First-principles data

Task: estimate the DFT-PBEsol result for Y2AlN3 (space group P-3m1) (at 10 GPa).
Answer: lattice constant a 3.230 Å, lattice constant c 7.783 Å, density 5.827 g/cm³, mean distance to the nearest neighbour 2.244 Å and mean distance from the Al site to its 6 nearest neighbours 2.155 Å

Task: estimate the DFT-PBE result for InGaNSb (space group R3m).
Answer: lattice constant a 3.938 Å, lattice constant c 20.11 Å, density 5.910 g/cm³ and mean distance to the nearest neighbour 2.211 Å

Task: estimate the DFT-PBEsol result for Fe2CoPd (space group P4/mmm) (ε_biax = -1.5% in the (001) plane).
Answer: lattice constant a 2.661 Å, lattice constant c 6.823 Å, density 9.521 g/cm³, mean distance to the nearest neighbour 2.486 Å, shortest distance from Co to its first shell of neighbours 2.429 Å and longest distance from Co to its first shell of neighbours 2.661 Å

Q: What does DFT-PBE give for cubic perovskite SrNbO3 (space group Pm-3m)?
A: The lattice constant a is 4.062 Å, the density is 5.663 g/cm³, the mean distance to the nearest neighbour is 2.199 Å, the shortest distance from Sr to its first shell of neighbours is 2.872 Å and the longest distance from Sr to its first shell of neighbours is 2.872 Å.
In experiments on it, a = 4.023 Å (cubic perovskite).

Task: estimate the DFT-PBE result for CdZn3Te4 (space group P3m1).
Answer: lattice constant a 4.432 Å, lattice constant c 14.65 Å, density 5.456 g/cm³ and mean distance to the nearest neighbour 2.699 Å

Q: What does DFT-PBE give for La2YLuO6 (space group Pm) (ε_[100] = +1.5%, uniaxial)?
A: The lattice constant a is 6.026 Å, the lattice constant b is 3.773 Å, the lattice constant c is 6.598 Å, the density is 7.059 g/cm³, the mean distance to the nearest neighbour is 2.266 Å and the shortest distance from Lu to its first shell of neighbours is 2.177 Å.

Task: estimate the DFT-PBE result for ordered Ta0.5Nb0.5P (space group C2).
Answer: lattice constant a 4.728 Å, lattice constant b 11.41 Å, lattice constant c 7.470 Å, density 8.746 g/cm³, mean distance to the nearest neighbour 2.537 Å and β of the conventional cell 108.3 °

Q: What does DFT-PBEsol give for Ta2TiVC4 (space group C2/m) (-2.4% uniaxial strain along [010])?
A: The lattice constant a is 10.20 Å, the lattice constant b is 3.004 Å, the lattice constant c is 5.355 Å, the density is 10.47 g/cm³, the mean distance to the nearest neighbour is 2.137 Å and the shortest distance from Ta to its first shell of neighbours is 2.176 Å.